First-principles data

[DFT (LDA)] VO (P4/nmm), (100) surface, 12.6 Å film: E_vac − E_F = 3.74 eV